| Formula | System | Theory | Remark | Onset of the O K-edge absorption (where the cross-section reaches 0.25 Mb) [eV] | Centroid of the O K-edge absorption (over 528 to 548 eV) [eV] | Peak energy of the O K-edge absorption (1st of 2 peaks) [eV] | Peak energy of the O K-edge absorption (2nd of 2 peaks) [eV] |
|---|---|---|---|---|---|---|---|
| a-InGaZnO4 (cooling rate 270 K/ps) | O atom (neighbours Ga at 1.80 Å (which has 4 O), Ga at 1.85 Å (4 O), In at 2.24 Å (6 O)), pristine structure from quench run 2, 1 eV line broadening, absolute energy scale set by the measured peak of ZnO | LAK with a full core hole on r2SCAN geometries | such values missed their lab check; a learned potential made the glass | 532.40 | 538.50 | 534.7 | 541.0 |